Computed values

When CsZnInP2(100) (C2/m, no. 12) (thickness t = 13.3 Å) is calculated with r²SCAN+D3(BJ)-ATM, the surface energy σ is 0.5 J/m2. When ZrAg5 (P4/mmm, no. 123) is calculated with OFR2 (remark: doubtful: it includes the strain energy of another functional's geometry), the E_f is 0.0 eV atom⁻¹. We ran DFT-HSE06 on BaLaPd2Ga2(11-20) (P-3m1, no. 164) (thickness t = 6.8 Å) and found that its computed E_gap is 0.0 eV. When In2AlP2As (P3m1) is calculated with r²SCAN+D3(BJ), the computed largest energy gap near the Fermi level is 1.137 eV and the computed electronic gap between occupied and empty levels is 1.137 eV. We ran r²SCAN+D3(BJ) on ordered Zr0.25Ti0.75Se2 (P2/m, no. 10) and found that its mean density of states in a window of roughly ±0.4 eV centred on E_F is 0.254 states/eV per atom. When the point defect Sn_Al (site 1 of 3) in Co4CuAl5 (P4/mmm, no. 123) (4% Sn doping) is calculated with WC, the mean density of states in a window of roughly ±0.4 eV centred on E_F is 0.480 states/eV per atom. When the (101) surface of Zr3NbPd2 (P4/mmm) (12.7 Å film) is calculated with PET-OMat-S (machine-learned potential), the surface energy σ is 1.8 J/m2. When Hf4BiAsP2(11-20) (P-6m2, no. 187) (thickness t = 7.5 Å) is calculated with HISS, the computed E_gap is 0.0 eV. When the (010) surface of CrRh2 (Cmcm) (13.7 Å film) is calculated with DFT-HSE06 (remark: doubtful: it includes the strain energy of another functional's geometry), the surface energy σ is 3.1 J/m2. We ran DFT-HSE06 on Ti3NbIr4Co4 (Imm2, no. 44) (remark: doubtful: it includes the strain energy of another functional's geometry) and found that its ΔH_mix relative to NbIrCo (P63/mmc) and TiIrCo (P63/mmc) is -5.539 meV/atom. When Cd3Se2Te (Fdd2) is calculated with DFT-r2SCAN, the length of lattice vector a is 8.874 Å, the lattice constant b is 26.61 Å and the cell length c is 12.54 Å. We ran DFT-HSE06 on FeCo5(010) (Cmmm, no. 65) (thickness t = 21.0 Å) (remark: doubtful: it includes the strain energy of another functional's geometry) and found that its surface energy σ is 1.9 J/m2.